Simulation summary

Within G0W0@ωB97X-D3(BJ)//ωB97X-D3(BJ), gaseous Zr(NMe2)2 (name: bis(dimethylamido)zirconium) (remark: not checked against measurements; a ground state's spin is unsure; spin-contaminated) is found to have a BE of occupied level 13 (levels counted from the highest, degeneracies grouped) of 27.0 eV and a BE of occupied level 14 (levels counted from the highest, degeneracies grouped) of 35.7 eV.

the reaction HfCp2Cl2* + Si* → HfCp2Cl* + SiCl* on Si-terminated HfSi(210) (axes b < c < a) was studied in harmonic transition-state theory on RPBE//rev-vdW-DF2 (remark: only an estimate, as no saddle converged), where its log10 of the forward rate constant in s⁻¹ at 200 °C, per site at unit coverages equals 3.6, its log10 of the forward rate constant in s⁻¹ at 300 °C, per site at unit coverages equals 5.2, its log10 of the forward rate constant in s⁻¹ at 400 °C, per site at unit coverages equals 6.2 and its log10 of the reverse rate constant in s⁻¹ at 300 °C, per site at unit coverages equals 12.9.

Within a mean-field microkinetic model on rev-vdW-DF2 (worse than guessing on published processes), thermal ALD of ZrSi2 on Si-terminated ZrSi2(021) (axes c < a < b) from Zr(N(CH3)2)3Cp, then SiH2Cl2 (doses: 10 Pa for 2 s then 100 Pa for 10 s, with 5 s purges) (remark: this model missed its lab check; the model has no sink for the precursor's carbon, so any that stays limits growth; some by-products' volatility is assumed; no growth of ZrSi2, with solid SiC favoured; that may be false, as this functional puts deposition too far uphill) is found to have a net GPC (Si, 200 °C) of 0.00 atoms/nm², a net GPC (Zr, 200 °C) of 0.00 atoms/nm², a net GPC (Si, 400 °C) of 0.0051 atoms/nm² and a net GPC (Zr, 400 °C) of 0.00 atoms/nm².

Within r2SCAN molecular dynamics, one impact of a neutral 5 eV H atom on pristine TiN(100) (at normal incidence onto a 0 K slab, trajectory passing 1.08 Å from N at the top and 1.12 Å from Ti 0.2 Å lower, depths measured from the host's highest atom, positive downward, negative above) (remark: the total energy wasn't well conserved; one trajectory, not a mean; leaves out the loss to the electrons, which may be larger) is found to have a potential energy change at 0.3 fs of -0.49 eV, a potential energy change at 2.2 fs of -0.85 eV, a potential energy change at 4.1 fs of -0.97 eV, a potential energy change at 6 fs of 0.72 eV, a potential energy change at 8.7 fs of 1.58 eV and a potential energy change at 11.2 fs of 1.60 eV.

gaseous Ni(CH3N(CH3)NH)(tmeda)Cl (tmeda: tetramethylethylenediamine) was studied in PBE0-D3(BJ)//ωB97X-D3(BJ) (remark: a ground state's spin is unsure), where its singlet–triplet gap (ES − ET) equals 6.1 kJ/mol.

Within ωB97M-V/C-PCM//B3LYP-D4, the MoO2(OH)-OMoO2OH + HF2⁻ + NH4⁺ reaction (aqueous, Mo-O cleavage, MoO3 cluster model) (3 more waters included explicitly, 1 mol dm⁻³ etchant with its components already associated, metal first takes up the new ligand) (remark: this method missed its lab check; the change with temperature is unreliable; a lower path may exist; the metal has fewer neighbors than in many solids, so may react far more easily than its film; the metal may hold too few waters; ωB97M-V's barriers on metals are below measured ones; forms with a further bridge, which can be much lower, were left out) is found to have a log10(k_Eyring/s⁻¹) per bond at 80 °C with 1 mol/L pre-associated etchant of 3.5.

Within DFT-r2SCAN, an In atom (bonded to 5 O; 3.53 Å from the defect) at interstitial H (charge +1; as a hydroxyl; nearest metals Zn at 2.3 Å, Ga at 2.5 Å, Zn at 2.5 Å, In at 2.7 Å and Ga at 2.9 Å) in a-In–Ga–Zn–O with cation ratio In:Ga:Zn = 2:1:2 (remark: not checked against measurements; a learned potential made the glass; without the cell's charged background, about 0.2 eV higher per unit of positive charge; with the core hole its sign may differ) is found to have an In 1s binding energy shift without final-state effects, relative to the In average in the defect-free film of 0.45 eV and an initial-state indium 1s core-electron binding energy minus that of the same atom without the defect of -0.14 eV.

Within LAK on r2SCAN geometries, an O atom (bonded to 3 In and 1 Zn; to 2 In and 1 Zn without the defect; 2.41 Å from the defect) at an O vacancy holding two H (charge +2; as one H on metal and a hydroxyl; the missing O was bonded to 2 In and 1 Zn; nearest metals Zn at 1.9 Å, In at 2.0 Å, In at 2.0 Å, In at 3.2 Å and Zn at 3.9 Å) in a-InZnO (In:Zn = 1:2) (remark: such values missed their lab check; a learned potential made the glass) is found to have a ¹⁷O QCC (C_Q) of -3.86 MHz.

Within ωB97X-D3(BJ), gaseous Ni(CH3N(CH3)NH)Cl (remark: a ground state's spin is unsure) is found to have a net dipole moment of 5.98 D.

(Ba, Zr) co-substituted perovskite SrTiO3 (6 Ba on Sr sites and 6 Zr on Ti sites per 8 formula units) (one special quasirandom structure, relaxed to σ = 0, space group Cm, pseudocubic a ≤ b ≤ c, single-domain, T = 0 K, constant strain) was studied in r2SCAN+rVV10 with PBEsol's Born charges and ε∞ (remark: this method missed its lab check; the cell is polar, so this may be a frozen ferroelectric's response; omits the quantum motion that keeps real SrTiO3 non-polar), where its avg. static dielectric constant κ equals 65.8, its static relative permittivity along the a axis equals 77.6, its zero-frequency dielectric constant for E ∥ b equals 77.6 and its c-axis static dielectric constant equals 42.3.

Within DFT-HSE06, N substituting for O near the SiO2/GaN interfaces on both polar faces (a-SiO2/GaN(0001) Ga-face, interface 1, 5.8 Å into the a-SiO2, site bonded to 2 Si) (remark: one site in one model; this method missed its lab check) is found to have an ε_vert(+1→0) − E_VBM(GaN) of 1.87 eV, a lattice relaxation energy following the vertical +1 → 0 transition of 1.46 eV and a mass-weighted displacement ΔQ between charge states +1 and 0 of 2.1 amu^½ Å.

Within RPBE, an individual Nb atom on the (111) surface of Ag (remark: the same calculation in r2SCAN+rVV10 missed its lab check on barriers) is found to have an Ed (hopping, easiest direction) of 0.014 eV.

Within DD-PBE0 on HSE06 geometries, B on Ga's site next to Fe on Ga's site in wurtzite GaN (P63mc) (charge -1, spin 2, about C1 symmetry, nucleus: N with 3 Ga at 1.91 Å and 1 Fe at 2.06 Å, 2.06 Å from the atom with the most spin) is found to have an a_iso(¹⁴N) of 3.30 MHz, a ¹⁴N anisotropic hyperfine constant b (A∥ = a + 2b) of 0.62 MHz, a ¹⁴N quadrupole coupling constant e²qQ/h of -1.33 MHz and a local spin population from Voronoi analysis of 0.064 electrons.

RuCl2(CO)3* → RuCl2(CO)2* + CO* on RuAl(100) with Al termination and a CH3 precoverage of 5.6 per nm² (1.07 nm² surface supercell) was studied in optB88-vdW//rev-vdW-DF2 (remark: the same calculation in rev-vdW-DF2 missed its lab check on clean surfaces' barriers; the layer rearranges into a higher form than its reference, and a lower one may exist; it binds differently on the clean surface), where its transition-state energy relative to that on the clean surface, both referenced to the gas phase equals 1.92 eV.

Within PBEsol on HSE06 geometries, C on O's site next to Mg on Ga's site in β-Ga2O3 (C2/m) (charge +2, spin 1/2, on the O site with 3 Ga at a mean 1.91 Å and the Ga site with 6 O at a mean 2.00 Å, about C1 symmetry, nucleus: C with 2 O at 1.37 to 1.40 Å and 1 Ga at 2.01 Å, part of the defect and with the most spin) is found to have a ¹³C Fermi contact term a of 90.2 MHz, a dipolar ¹³C hyperfine coupling constant T (A∥ = a_iso + 2T) of 61.9 MHz and a local spin population from Voronoi analysis of 0.585 electrons.

Within ωB97M-V/SMD//B3LYP-D4, Si–Ge bond cleavage in Si(GeH3)(OH)2-GeH3 (a cluster model of SiGe) by F⁻ in aqueous solution (2 additional explicit water molecules, 1 M etchant, associative mechanism) (remark: this method missed its lab check; the change with temperature is unreliable; ωB97M-V's barriers for Ge and SiGe are far above those from measured etch rates) is found to have a ΔG‡ at 80 °C (maximum rise in G from the reactants or any prior minimum) of 28.5 kJ/mol and a log10 of the reaction rate per bond in 1/s from the Eyring equation at 80 °C with 1 M etchant of 8.7.

a van der Waals heterostructure of monolayer SnS2 on polar monolayer Al2Se3 (α-In2Se3 structure) (1×1 stacked on 1×1, lattice mismatch accommodated by straining the polar layer, when its dipole moment, initially directed away from SnS2, is reversed) was studied in r2SCAN+rVV10 (remark: not checked against measurements; rough, as the gap is nearly or fully closed), where its ΔE/A equals -0.22 meV Å⁻², its Δ[φ(vacuum above) − φ(vacuum below)] equals 3.492 V, its change in valence band offset (SnS2 VBM minus polar-layer VBM) equals -1.492 eV, its CBO change (SnS2 minus polar layer) equals -1.503 eV and its shift in mean atomic-site electrostatic potential of SnS2 with respect to that of the polar layer equals 1.507 V.

An unsupported (001) film with a thickness of 4.1 nm, made of TaAs (tantalum arsenide) (I41md) (28 atomic layers thick, inequivalent surfaces, Ta termination on top, 300 K, current along the high-conductivity in-plane <100> axis, atomic-sphere projection) was studied in DFT-r2SCAN (remark: the relaxation wasn't fully converged; magnetic here, unlike the bulk, perhaps spuriously; its moments are unsure), where its relative contribution of atomic layer 1 from the top (tantalum) to the ballistic conductance equals 18.6 %, its relative contribution of atomic layer 2 from the top (arsenic) to the ballistic conductance equals 2.0 %, its relative contribution of atomic layer 3 from the top (tantalum) to the ballistic conductance equals 11.1 %, its relative contribution of atomic layer 4 from the top (arsenic) to the ballistic conductance equals 1.2 %, its relative contribution of atomic layer 5 from the top (tantalum) to the ballistic conductance equals 8.2 % and its relative contribution of atomic layer 6 from the top (arsenic) to the ballistic conductance equals 0.8 %.

A Zn atom (bonded to 4 O; 2.72 Å from the defect) at interstitial H (charge -1; as a hydroxyl; nearest metals Zn at 2.6 Å, Ga at 2.6 Å, Zn at 2.7 Å, Zn at 2.8 Å and Ga at 2.9 Å) in a-GaZnO (Ga:Zn = 1:1) was studied in DFT-r2SCAN (remark: not checked against measurements; a learned potential made the glass; metals trap two of the electrons; without the cell's charged background, about 0.2 eV higher per unit of positive charge; with the core hole its sign may differ), where its Zn 1s binding energy shift without final-state effects, relative to the Zn average in the defect-free film equals -0.12 eV and its initial-state zinc 1s core-electron binding energy minus that of the same atom without the defect equals 0.05 eV.

Within LAK on r2SCAN geometries, an O atom (bonded to 4 In; 2.66 Å from the defect) at an O vacancy holding two H (charge 0; as two H on metals; the missing O was bonded to 4 In; nearest metals In at 2.1 Å, In at 2.2 Å, In at 2.4 Å, In at 2.6 Å and In at 3.8 Å) in a-In–Ga–Zn–O with cation ratio In:Ga:Zn = 3:1:1 (remark: such values missed their lab check; a learned potential made the glass; the structure isn't a minimum in HSE06) is found to have a ¹⁷O QCC (C_Q) of 3.41 MHz.

Within transition-state theory on RPBE, a single Mg adatom on Ni(100) (remark: the same calculation in r2SCAN+rVV10 missed its lab check on barriers) is found to have a k_hop per path along the easiest direction (T = 25 °C) of 1.6e+07 s⁻¹, a k_hop per path along the easiest direction (T = 100 °C) of 2e+08 s⁻¹, a k_hop per path along the easiest direction (T = 250 °C) of 3.5e+09 s⁻¹ and a k_hop per path along the easiest direction (T = 400 °C) of 1.7e+10 s⁻¹.

P42/nmc tetragonal ZrO2, Ca on 6.25% of cation sites, compensating O vacancies on 3.12% of O sites (epitaxial constraint: polar phase (001), biaxial strain 0%, orientation of lowest energy for this phase, 1 SQS, Zr30Ca2O62) was studied in DFT-PBEsol (remark: not checked against measurements; the tetragonal cell is distorted, and is tetragonal only on average), where its mean optical dielectric constant equals 5.40.

the reaction Sc(MeCp)3* → Sc(cyclo[C(CH2)CHCHCHCH])(MeCp)2* + H* on Al/Sc-terminated Al3Sc(111) precovered with 15.3 Al per nm² (2.03 nm² surface supercell) was studied in harmonic transition-state theory on RPBE//rev-vdW-DF2 (remark: the surface itself rearranges; may be too fast, as any rise to the separated fragments isn't counted), where its log10(k1/s⁻¹), forward step, T = 200 °C equals 1.5, its log10(k1/s⁻¹), forward step, T = 300 °C equals 3.5, its log10(k1/s⁻¹), forward step, T = 400 °C equals 4.8 and its log₁₀ of the surface reaction probability per collision from the gas phase at 300 °C equals -15.9.

An O atom (bonded to H and C, and to Co of the surface) of intact adsorbed CF3COOH on bare Co(0001) (coverage 1.19 per nm²) was studied in r2SCAN+rVV10, where its O-H bond distance equals 0.97 Å, its O-C bond distance equals 1.43 Å, its O–Co(surf) bond length equals 2.18 Å and its vertical distance above the highest heavy atom of the adsorbate-free surface equals 2.2 Å.

the reaction Si3H8* + Cl* → SiH3SiH2SiH2* + HCl* on Ni-terminated δ-Ni2Si(100) (axes b < a < c) precovered with 5.7 Cl per nm² (1.05 nm² surface supercell) was studied in RPBE//rev-vdW-DF2 (remark: the barrier may be too high, as the path starts above the reactants' lowest state; the layer rearranges into a higher form than its reference, and a lower one may exist; close to its periodic image, so may depend on the cell's size; the clean surface's value is doubtful), where its transition-state energy relative to that on the clean surface, both referenced to the gas phase equals 3.33 eV.

Within optB86b-vdW on r2SCAN geometries, vanadium hopping between interstitial positions in HfB2 (hafnium diboride) (P6/mmm) (remark: not checked against measurements) is found to have a migration barrier within the (001) plane of 1.26 eV, a migration barrier in all three dimensions of 1.32 eV, an energy of the true interstitial relative to the lowest-energy configuration, in which it occupies a host site of 0.51 eV and an activation energy for migration as a true interstitial, with no stop on a host atom's site of 0.75 eV.

Within r2SCAN ΔSCF on r2SCAN+rVV10 geometries, a surface Si atom (bonded to 3 N and H; 0.4 Å below the adsorbate-free surface's top heavy atom) beside intact adsorbed SiH3(NiPr2) on bare β-Si3N4(0001) (coverage 0.67 per nm²) (remark: its lab check passed, but had no case like this; the surface is metastable, as it has a lower form; at best metastable, as a reacted form is lower) is found to have a Si 2p3/2 binding energy (referenced to the vacuum level of the adsorbate-free surface, calibrated to one measured line) of 106.97 eV, a Si 2p3/2 chemical shift referenced to the substrate's own Si 2p3/2 line of 0.16 eV, a Si 2p3/2 BE shift from the substrate line (initial-state part only) of 0.34 eV and a relaxation contribution to the Si 2p3/2 chemical shift with respect to the substrate peak of -0.18 eV.

diffusion of subsurface B toward the Al/Rh-terminated RhAl(110) surface (1.3 B/nm², most stable site at 2.15–4.3 Å depth → most stable site at depth ≤ 2.15 Å) was studied in BEEF-vdW + harmonic transition-state theory on rescaled rev-vdW-DF2 geometries and vibrations (remark: not checked against measurements), where its log10 k (k in s⁻¹) at 200 °C equals 7.4, its log10 k (k in s⁻¹) at 300 °C equals 8.4 and its log10 k (k in s⁻¹) at 400 °C equals 9.1.

Within r2SCAN+rVV10, the reaction Si-O + CH3OH → Si-OCH3 + H-O of one molecule with one Si-O bond in amorphous SiO2 containing one OH for every six silicon atoms (simulated as Si36O75H6) (local geometry of one site selected for a low transition state: Si–O 1.63 Å, Si–O–Si 138°, 4 O nearest neighbours at the attacked Si, 2 Si at the leaving O) (remark: this method missed its lab check on reaction energies; the glass is a bond-switching model) is found to have an E(product) − E(empty glass) − E(free molecule) of -0.41 eV.

perovskite SrZrO3 with 1 Na for Sr and 1 F for O in 8 formula units (lowest arrangement found, stress-free, space group Pm, pseudocubic axes a ≤ b ≤ c) was studied in PBEsol on r2SCAN+rVV10 geometries (remark: not checked against measurements), where its mean Z*aa(F) equals -1.08 e, its mean Born effective charge Z*bb of F equals -1.08 e and its average dynamical effective charge of fluorine in the c direction equals -2.59 e.

Within DFT-HSE06, interstitial Ag in Ta3N5 (Cmcm) (remark: a lower state may be missing; less sure for a partly filled d or f shell; a charge may not be stable; this method missed its lab check) is found to have an ε(+1/+3) − Ev of 0.05 eV and an Ec − ε(+1/+3) of 2.22 eV.

the reaction Cu(acac)2(g) + 5/2 [AlH(CH3)2]2(g) → CuAl(s) + 2 Al(acac)(CH3)2(g) + 2 Al(CH3)3(g) + 5/2 H2(g) (acac: acetylacetonate) was studied in ωB97M(2) with measured sublimation enthalpies and rev-vdW-DF2's formation energy of the solid (remark: the same calculation in ωB97M-V missed its lab check), where its reaction enthalpy at 298 K equals -4.06 eV.